When AlGa2P3 (I-4m2) ((001)-plane biaxial strain: +2%) is calculated with TASK, the calculated band gap is 2.17 eV. When MgPd2Cu (Fm-3m) is calculated with HISS+SOC, the calculated band gap is 0.00 eV. We ran DD-RSH-CAM+SOC on Ag3NaCl2I2 (C2) and found that its calculated band gap is 4.11 eV. We ran DFT-HSE06 on TiNa2K2Te4 (C222) and found that its calculated band gap is 2.19 eV. When PtSe2 (R-3m) is calculated with v2-sregTM, the calculated band gap is 0.37 eV. As measured, PtSe2 (1T, P-3m1) has a band gap of 0.62 eV (film, bilayer, scanning tunneling spectroscopy). When IrTa2 (I4/mcm) is calculated with MS-PBEl, the calculated band gap is 0.00 eV. We ran DFT-PBEsol on HgBaO2 (P63/mmc) and found that its calculated band gap is 2.34 eV. We ran DD-r²SCANH on ordered CuGa0.5Al0.5Se2 (I-4) (sheared by +3.6% between the [110] and [001] axes) and found that its calculated band gap is 1.78 eV. As measured, unstrained CuGa0.5Al0.5Se2 (alloy) has a band gap of 2.21 eV (single crystal, 10 K, from A exciton series, wavelength-modulated reflectivity). We ran HSE12s+SOC on Pd5ScSb (P4/mmm) (in the unit cell of ScPd5As) and found that its calculated band gap is 0.00 eV. We ran DFT-HSE06 on LiZrIn6 (P4/mmm) and found that its calculated band gap is 0.00 eV. When LiNbIrIn (F-43m) is calculated with DFT-r2SCAN, the calculated band gap is 0.72 eV. When α-Bi2SeO5 (Aem2) ((100)-plane biaxial strain: -1.6%) is calculated with rVV10, the calculated band gap is 2.72 eV. We ran DFT-HSE06 on Sr2LiNS (P4/mmm) and found that its calculated band gap is 1.20 eV. When Cu2LaAsP (I4mm) (in the unit cell of LaRu2AsP) is calculated with DFT-HSE06, the calculated band gap is 0.00 eV. We ran HSEsol on CdCuAs (P63mc) and found that its calculated band gap is 0.00 eV. When Sn3As2Se6 (P-3) is calculated with DFT-HSE06 (remark: doubtful), the calculated band gap is 0.44 eV. When AlNaCs2Br6 (Fm-3m) is calculated with DFT-HSE06, the calculated band gap is 3.78 eV. When TiPtRu2 (P4/mmm) is calculated with LAK, the calculated band gap is 0.00 eV. We ran DFT-HSE06 on AgPtCa6 (Amm2) (uniaxial strain ∥ [010]: +0.75%) and found that its calculated band gap is 0.00 eV. When SrCaS2 (R-3m) (+3% biaxial strain in the (10-10) plane, other dimensions held) is calculated with DFT-HSE06, the calculated band gap is 3.47 eV. We ran GAM on SC16 GaAs (Pa-3) and found that its calculated band gap is 0.00 eV. Measurements on GaAs (phase not stated) find a band gap of 1.4 eV (cesiated surface). We ran DFT-HSE06 on Cu2ZrLaSb2 (P-3m1) and found that its calculated band gap is 0.00 eV. When V2TaC3 (P4/nmm) is calculated with DFT (LDA), the calculated band gap is 0.00 eV. When Be2HgZnSe4 (Cm) is calculated with DD-RSH-CAM, the calculated band gap is 2.45 eV.